bare Cu2O(111), ordered monolayer of the thiol C12H23F3S (R-SH → RS* + H*, R = 12,12,12-trifluorododecyl, H* on a surface anion) / rev-vdW-DF2 (remark: not checked against measurements; a non-stoichiometric surface may be more stable; a small difference, which magnifies errors; at one density or more, includes a rearrangement of the surface) / grafting energy per additional molecule between grafting densities of 2.15 and 3.23 nm⁻² (negative = favourable) -2.1 eV
gaseous WOI, name: iodooxotungsten / B2GP-PLYP-D3(BJ)//ωB97X-D3(BJ) (remark: not checked against measurements; probably a little low, as the bonds to iodine come out too short) / VEA 1.76 eV
chromium-doped Hf₀.₅Zr₀.₅O₂, monoclinic P21/c polymorph, 12.5% cation-site substitution, 3.12% of O sites vacant as compensation, fully relaxed, single Hf₁₄Zr₁₄Cr₄O₆₂ SQS / HSE06 (remark: not checked against measurements) / shortest edge length of the pseudo-cubic unit cell 5.096 angstrom / median of the three pseudocubic lattice parameters 5.168 angstrom / longest pseudocubic lattice parameter 5.258 angstrom
reaction Ta(CH₃O)* + H* → Ta* + CH₃OH* on Al-terminated Al₃Ta(110) / r2SCAN+rVV10//rev-vdW-DF2 (remark: this method puts whole depositions too far uphill) / ΔE of reaction with adsorbates at infinite separation 1.58 eV
a-SiN:H with 20 at.% H (Si₄₄N₆₂H₂₆ model), one Kr atom / rev-vdW-DF2 on r2SCAN+rVV10 geometries (remark: not checked against measurements; the glass is a bond-switching model) / incorporation energy at the lowest-energy site (relative to the isolated gas species, negative if bound, median of 5 supercells) 0.53 eV
bare Cu(111) vs. methylated amorphous SiO₂ standing in for SiOCH, σ(Si-CH₃) = 2.8 nm⁻², σ(OH) = 1.4 nm⁻², initial uptake of RuO4 after the inhibitor methanesulfonic acid (100 Pa; a layer with a one-molecule gap in each cell wherever it stays, which leaves SiOCH with none), precursor partial pressure 10 Pa / transition-state theory on r2SCAN+rVV10 (no better than guessing on published processes) (remark: this method missed its lab check on sticking probabilities; first steps on ideal surfaces, not a film's selectivity; one patch of a glass that a learned potential made; the slab may have a lower form; this approach missed its lab check on selectivity; uptake on Cu(111) is rough; uptake on SiOCH may be too low) / base-10 logarithm of the uptake rate on Cu(111) relative to SiOCH at 150 °C 13.2 / base-10 logarithm of the uptake rate on Cu(111) relative to SiOCH at 250 °C 11.5
amorphous InGaZnO4 (cooled at 270 K/ps), O atom (bonded to 2 In and 2 Ga; 3.80 Å from the defect) at interstitial H (charge +1; as a hydroxyl; nearest metals Zn at 2.4 Å, Zn at 2.5 Å, Zn at 2.6 Å, Ga at 2.6 Å and In at 2.6 Å) / HSE06 on r2SCAN geometries (remark: such values missed their lab check; a learned potential made the glass) / C_Q (e²qQ/h) of ¹⁷O 3.34 MHz
Al₂O₃/Al₀.₂₅Ga₀.₇₅N(0001) interface, N atom (bonded to 3 Ga at 1.97 to 2.02 Å and 1 Al at 2.04 Å; 2.6 Å from the defect's centre; 0.7 Å into the Al0.25Ga0.75N from the interface at the N face (000-1) of Al0.25Ga0.75N) at an O vacancy (charge +2; 1.1 Å into the amorphous Al2O3 from the interface at the N face (000-1) of Al0.25Ga0.75N) in a stack / r2SCAN ΔSCF on HSE06 geometries (remark: atoms' shifts narrowly missed their lab check; one small model of the interface; the glass has partly ordered; includes a wider rearrangement of the stack; not converged with the cell's size) / N 1s chemical shift relative to the same atom in the absence of the defect 0.81 eV
cyclo[C(CHC)CCCHCH]* → CCHCHC(C)CHC* on Rh(211) / optB88-vdW//rev-vdW-DF2 (remark: the same calculation in rev-vdW-DF2 missed its lab check) / barrier height from the adsorbed reactant to the transition state 0.56 eV
H at an interstitial site in amorphous In-Ga-Zn oxide (In:Ga:Zn = 1:2:1 at. ratio), q = 0, H–Zn = 1.60 Å, nearest O at 2.30 Å from H / r2SCAN (remark: a learned potential made the glass) / net atomic charge of H from Bader analysis -0.13 e
SnPdY in #62, geometry optimized at the r²SCAN level, axis convention b < a < c / r2SCAN+SOC + Boltzmann transport with a constant relaxation time (remark: the same calculation in r2SCAN missed its lab check on Hall coefficients for a constant mean free path; a component's sign depends on the scattering that is assumed) / ordinary Hall coefficient for B ∥ a and ωcτ ≪ 1 at 295 K (RH < 0 for electrons) 8.71 ×10⁻¹⁰ m³/C / initial slope dρ_H/dB of the ordinary Hall resistivity for B ∥ b at 295 K (negative if electron-like) 0.751 ×10⁻¹⁰ m³/C / low-field ordinary RH (295 K, H ∥ c) 3.47 ×10⁻¹⁰ m³/C / ordinary Hall effect (OHE) coefficient averaged over orientations at 295 K (weak field, negative for electrons) 4.31 ×10⁻¹⁰ m³/C
the reaction Si2H6* → SiH3SiH2* + H* on Si-terminated NiSi2(111) / rev-vdW-DF2 (remark: this method missed its lab check) / barrier height from the adsorbed reactant to the transition state 0.55 eV / ETS relative to the gas-phase reactant 0.19 eV